DFT results

Q: What does EV93 give for tetragonal AlSb in P42/mnm?
A: The computed band gap is 1.08 eV.
Measurements on AlSb (sphalerite, F-43m) find a band gap of 1.58 eV (300 K, indirect).

Q: What does HSE06 give for tetragonal Cu2AuGaSe4 in I-42m?
A: The computed band gap is 0.00 eV.

Task: estimate the HSE06 result for tetragonal YbPd2Pt in P4/mmm.
Answer: computed band gap 0.00 eV

Q: What does PBEsol give for tetragonal LaCoGe2Si in I4mm?
A: The computed band gap is 0.00 eV.

Q: What does r2SCAN give for Pb2Sb2O4ICl in Amm2?
A: The computed band gap is 2.30 eV.

Q: What does r2SCAN give for orthorhombic VWBC in Pmm2 (superlattice with a 2 + 2 repeat)?
A: The computed band gap is 0.00 eV.

Q: What does HSE06 give for tetragonal CdHgSe2 in P-4m2 (superlattice with a 1 + 1 repeat)?
A: The computed band gap is 0.30 eV.

Task: estimate the HSE06 result for monoclinic CaMgNbN3 in C2.
Answer: computed band gap 2.26 eV

Q: What does r2SCAN give for tetragonal MgSnSe2 in P4/mmm (superlattice with a 3 + 3 repeat)?
A: The computed band gap is 0.00 eV.

Task: estimate the r2SCAN result for cubic KFeO3 in Pm-3m.
Answer: computed band gap 0.00 eV

Task: estimate the HSE06 result for cubic Nb3Te in Pm-3n.
Answer: computed band gap 0.00 eV
When it is measured, the band gap is 0 eV (A15, a metal, no gap).

Q: What does r2SCAN give for CrWB8 in P2/m (1 + 1 superlattice)?
A: The computed band gap is 0.00 eV.

Task: estimate the mBJ result for orthorhombic Sr2CaMgPb2 in Pmc21 (superlattice with a 1 + 1 repeat).
Answer: computed band gap 0.37 eV

Task: estimate the LDA result for tetragonal V5Pd in P4/mmm.
Answer: computed band gap 0.00 eV

Task: estimate the HSE06 result for Cr4In in I4/m (remark: not the ground state; doubtful).
Answer: computed band gap 0.00 eV

Task: estimate the r2SCAN50 result for tetragonal Hg2SnGeP4 in I-4.
Answer: computed band gap 2.68 eV

Task: estimate the PBEsol result for tetragonal TaMnNi2 in I4/mmm.
Answer: computed band gap 0.00 eV

Task: estimate the HSE06 result for cubic NbRuCoAl in F-43m.
Answer: computed band gap 0.00 eV

Q: What does rMS-RPBEl give for monoclinic KTiO3 in C2/m?
A: The computed band gap is 2.16 eV.

Task: estimate the PBEsol result for C54 TiGe2 in Fddd.
Answer: computed band gap 0.00 eV
As measured, it has a band gap of 0 eV (metallic, no gap).

Q: What does PBEsol give for In8BiSb in P-3m1 (2 + 2 superlattice)?
A: The computed band gap is 0.00 eV.

Task: estimate the PBEsol result for monoclinic Sc4Mn2Fe2Si3Ge in Pm (superlattice with a 2 + 2 repeat).
Answer: computed band gap 0.00 eV

Task: estimate the HSE06 result for monoclinic LaGaTeSe in Pm (superlattice with a 2 + 2 repeat).
Answer: computed band gap 1.90 eV

Q: What does mBEEF give for CdTiAlGa in Pmmm (1 + 1 superlattice)?
A: The computed band gap is 0.00 eV.

Q: What does LAK give for trigonal Ni2Sn3 in P-3m1?
A: The computed band gap is 0.00 eV.

Q: What does HSE06 give for Ag2Sb2TeSe in P21/c (2 + 2 superlattice)?
A: The computed band gap is 0.46 eV.

Q: What does r2SCAN give for hexagonal TiTe in P-6m2?
A: The computed band gap is 0.00 eV.

Q: What does r2SCAN give for tetragonal TiPtCuAu in I-4m2?
A: The computed band gap is 0.00 eV.

Task: estimate the WC result for orthorhombic NbNiPd in Pmmm (superlattice with a 1 + 1 repeat).
Answer: computed band gap 0.00 eV

Task: estimate the sX-LDA result for a 2D sheet of Te2As2S (180°-twisted bilayer, Te-on-S stacking).
Answer: computed band gap 1.00 eV

Task: estimate the BLYP result for tetragonal MnVRh2 in P4/mmm (superlattice with a 1 + 1 repeat) (remark: not the ground state).
Answer: computed band gap 0.00 eV

Task: estimate the HSE06 result for orthorhombic MgZrCo2Ni2 in Imm2 (superlattice with a 1 + 1 repeat).
Answer: computed band gap 0.00 eV